Simulation summary

Compound	Space group	Case	Functional	Remark	Result
amorphous HfO2 MIM capacitor with Ru(0001) electrodes	-	O atom (bonded to 3 Hf at 2.15 to 2.20 Å and 1 Ru at 2.17 Å; 2.2 Å into the amorphous HfO2 from the electrode's outer plane) in a stack	PBEsol ΔSCF on r²SCAN geometries	atoms' shifts narrowly missed their lab check; one small model of the interface; the stack has a lower, rebuilt form; the shift's zero is unsure by a few tenths of an eV	O 1s BE shift (reference: mean peak position in amorphous HfO2, 3–5.5 Å from the metal) 0.03 eV; initial-state O 1s binding-energy shift, referenced to the average in the a-HfO2 at 3–5.5 Å from the metal 0.56 eV; O 1s final-state shift vs. the mean BE in a-HfO2 at 3–5.5 Å from the metal -0.53 eV
SiO2 on 4H-SiC(0001) and (000-1) (model 2)	-	O atom (bonded to 2 Si at 1.63 Å with an angle of 128°; 5.2 Å into the amorphous SiO2 from the interface at the Si face (0001) of 4H-SiC) in a stack	HSE06 ΔSCF	atoms' shifts narrowly missed their lab check; one small model of the interface	O 1s core-level shift with respect to the mean binding energy in the a-SiO2 interior 0.28 eV
(101)-oriented α-cristobalite SiO2 with a single-silanol surface concentration of 4.9 × 10¹⁴ cm⁻²	-	O atom (in C6H20GeHfN3O3; bonded to Ge and Hf; accepting an H bond from O) of the adsorbed product of the step Ge-O-H* + Hf(NMe2)4 → Ge-O-Hf(NMe2)3* + HNMe2 (earlier: GeCl4 binds at O-H and loses Cl as HCl, then H2O replaces the grafted group's Cl with OH, releasing HCl (three times)), adsorbed at an areal density of 0.61/nm²	PBEsol ΔSCF on r²SCAN+rVV10 geometries	not checked against measurements; the product may have lower forms	O 1s BE shift from O with 2 bonded H neighbors in H2O vapor -3.52 eV
SiO2 on Si(001) (model 3)	-	O atom (bonded to 2 Si at 1.62 to 1.64 Å with an angle of 132°; 5.3 Å from the defect's centre; 1.6 Å into the amorphous SiO2 from the interface) at a regular Si-Si bond with added F (charge 0; spin moment 1 μB; 0.5 Å into the Si from the interface) in a stack	PBEsol ΔSCF on HSE06 geometries	atoms' shifts narrowly missed their lab check; one small model of the interface; the mean of any spin-split line; the passivant doesn't stay bonded at the defect; the named bond stays whole, and another breaks	defect-induced shift in the O 1s binding energy of the same atom -0.08 eV
clean (110) surface of molybdenum	-	O atom (bonded to N, and to Mo of the surface) of intact adsorbed N2O, adsorbed at an areal density of 0.89/nm²	RPBE ΔSCF on r²SCAN+rVV10 geometries	not checked against measurements; at best metastable, as a reacted form is lower	chemical shift of the oxygen 1s binding energy relative to oxygen bonded to nitrogen in N2O vapour, corrected by adding the work function of the adsorbate-free surface -6.50 eV
amorphous In-Ga-Zn oxide (In:Ga:Zn = 2:1:2)	-	O atom (neighbours Ga at 1.82 Å (which has 5 O), Zn at 1.87 Å (4 O), Zn at 1.95 Å (5 O)), defect-free, quenched sample 2	r²SCAN ΔSCF	not checked against measurements; a learned potential made the glass	core-electron binding energy shift ΔCEBE of O 1s from the O mean in the defect-free film -0.16 eV
α-aluminium oxide	-	Sn_Al center, charge -1, atom: O with 3 Al at 1.79 to 1.89 Å, 1 Sn at 2.16 Å and 1 O at 2.29 Å, 2.2 Å from the defect	r²SCAN ΔSCF	such values missed their lab check	O 1s core-electron binding energy shift (ΔCEBE) relative to the pristine lattice -1.44 eV; O 1s BE shift due to initial-state effects, relative to the perfect lattice -1.12 eV; core-hole screening component of the oxygen 1s XPS chemical shift vs. the defect-free crystal -0.32 eV
Ru(0001) surface with a 1/4 ML p(2×2) oxygen adlayer in hcp hollow sites	-	O atom (in CO; bonded to C) of the adsorbed product of the step Ru(dmbd)(CO)3 → Ru(dmbd)(CO)2* + CO* (dmbd = 2,3-dimethylbutadiene), adsorbed at an areal density of 0.99/nm²	RPBE ΔSCF on r²SCAN+rVV10 geometries	not checked against measurements; the product may have lower forms	O 1s XPS chemical shift with respect to O bound to C in gas-phase Ru(DMBD)(CO)3, aligned to the vacuum level by adding the adsorbate-free surface's work function -2.07 eV
low-density amorphous InGaZnO4 (5.24 g/cm³)	-	O atom (neighbours Ga at 1.83 Å (which has 4 O), Zn at 2.02 Å (4 O), In at 2.08 Å (5 O); 2.63 Å from the defect) at interstitial H (charge -1; as H on metal; nearest metals Ga at 1.5 Å, Ga at 2.8 Å, Zn at 3.0 Å, Ga at 3.1 Å and Zn at 3.7 Å)	HSE06 ΔSCF on r²SCAN geometries	not checked against measurements; a learned potential made the glass; usually not the lowest form at this charge; without the cell's charged background, about 0.2 eV higher per unit of positive charge	core-electron binding energy shift ΔCEBE of O 1s from the O mean in the defect-free film -0.40 eV
wurtzite zinc(II) oxide	P63mc	F_O center, charge +1, atom: O with 4 Zn at 1.93 to 1.99 Å, 3.2 Å from the defect	PBEsol ΔSCF on r²SCAN geometries	such values missed their lab check	O 1s core-electron binding energy shift (ΔCEBE) relative to the pristine lattice 0.51 eV
monoclinic HfO2(010) sandwiched between TiN(001) electrodes	-	O atom (bonded to 4 Hf at 2.18 to 2.65 Å; 2.1 Å from the defect's centre; 3.8 Å into the monoclinic HfO2(010) from the electrode's outer plane) at interstitial H (1.7 Å into the monoclinic HfO2(010) from the electrode's outer plane) in a stack	r²SCAN ΔSCF	atoms' shifts narrowly missed their lab check; one small model of the interface; the stack has a lower, rebuilt form; includes a wider rearrangement of the stack; atoms move off their sites; the shift's zero is unsure by a few tenths of an eV	ΔEB(O 1s) with respect to the mean EB 3 to 5.5 Å from the metal in monoclinic HfO2(010) without the defect -0.48 eV
bilayer of a-ZrO2 on top of a-Al2O3	-	O atom (bonded to 1 H at 1.00 Å and 2 Al at 1.80 to 1.82 Å; bonded to the added H; 2.9 Å into the amorphous Al2O3 from the interface) at interstitial H (charge +1; 2.2 Å into the amorphous Al2O3 from the interface) in a stack	r²SCAN ΔSCF on HSE06 geometries	atoms' shifts narrowly missed their lab check; one small model of the interface; includes a wider rearrangement of the stack	defect-induced shift in the O 1s binding energy of the same atom 1.96 eV